Computed values

CdMg$_4$S$_2$Se$_3$ (R3m) by HSE -> calculated E$_{gap}$ 3.2 eV
Cd$_4$Zn$_3$Se$_7$ (R3m), in the Cd$_4$Zn$_3$S$_7$ lattice by r²SCAN -> average nearest-neighbour interatomic distance 2.427 Å, Se-site bond length averaged over the 4 nearest neighbours 2.460 Å
half-Heusler CoNbSb, in the CoZnSb lattice by MS2 -> near-Fermi-level density of states (DOS, window half-width ≈ 0.2 eV) 1.123 states/eV per atom, average v$_F$ 2.744 10⁵ m/s, largest on-site spin moment 0.000 μB
YZr2Al (P4/mmm), on the lattice of ScZr2Al by r²SCAN -> average nearest-neighbour interatomic distance 3.095 Å, Y-site bond length averaged over the 12 nearest neighbours 3.096 Å
BaCd$_2$C$_3$N$_6$ (C2/m) by BLYP -> volume per atom 16 A^3/atom
SrLi$_2$GeS$_2$Se$_2$ (C2) by PET-OMat-S (machine-learned potential) -> enthalpy of formation -1.2 eV atom⁻¹
Sr$_2$AlNbO$_6$ (I4/m) by HSE -> calculated min. direct gap 4.570 eV
Au1 Hf4 N2 S1 (P$\bar{6}$m2, no. 187) by GGA-PBEsol (remark: without LO-TO splitting) -> top zone-centre optical mode 527 1/cm